DFT results

Task: estimate the r2SCAN+rVV10 result for ZnBa₂Ge₂S₇ in P4̄2₁m, No. 113.
Answer: EST (hole) 0.208 eV and self-trapped hole level depth 0.78 eV

Task: estimate the DFT (r2SCAN) result for low-temperature Ag₇PS₆ argyrodite.
Answer: optical dielectric constant calculated with r2SCAN 7.25

Q: What does hybrid DFT (HSE06) give for Zr8Ge7MoO32 in I-4 (remark: the magnetic order is undecided)?
A: The maximum atomic magnetic moment μ_max is 0.98 μ_B and the volume magnetization μ0M is 0.05 T.

Q: What does DFT (r2SCAN) give for a (0001)-oriented surface of Pt₂Se₃ in R3̄m, No. 166 (slab: large)?
A: The r2SCAN-calculated adsorption energy E_ads for OCH₃ is 1.71 eV.